Calculations on K2BaGeO4 (I-4) with PBEsol yield an electron effective mass of 0.44 m_e. Calculations on Ni₂CoRu (F4̄3m, no. 216) (in the FeCoNi₂ lattice) with revPBE yield a density of states within about 0.2 eV of the Fermi level of 1.417 states/eV per atom, a mean Fermi velocity of 1.855 10⁵ m/s, a spin polarisation near the Fermi level of 5.59 % and a largest spin moment on one atom of 1.756 μB. With LDA, we obtain for AlBN₂ (Pmm2, no. 25) (at a pressure of 1 GPa) (remark: doubtful) a hole mass (harmonic mean over directions) of 2.105 m_e. With MACE-MPA-0 (machine-learned potential), we obtain for WC-type molybdenum phosphide (-3% [112̄0] uniaxial strain, lateral dimensions fixed) a lowest optical phonon at the zone centre (negative if imaginary) of 221.1 cm⁻¹.